| formula | symmetry | theory | result |
|---|---|---|---|
| orthorhombic MnH2F4 | Fdd2 | r2SCAN+U | crystallographic density Dx 2.85 g/cm^3; ΔE vs. competing phases -12 meV per atom |
| cubic BiK3 | - | r2SCAN+rVV10 | net magnetization 0.0 Bohr magnetons per atom |
| orthorhombic TaSrO2N | P2_12_12_1 | r2SCAN | electronic dielectric permittivity εel (r2SCAN meta-GGA) 6.26 |
| alpha-NaOH | Cmcm | rev-vdW-DF2 | net magnetization 0.0 Bohr magnetons per atom |
| Y4BiO4Br | Imma | r2SCAN | net magnetization 0.0 Bohr magnetons per atom |
| Mg2Cd3S5 | P3m1 | r2SCAN+rVV10 | V/N 24 Å³ per atom |
| orthorhombic Li2SiO3 | Cmc2_1 | r2SCAN | net magnetization 0.0 Bohr magnetons per atom |
| rhombohedral Zn3CuRbS4 | R3m | HSEsol | V/N 20 Å³ per atom |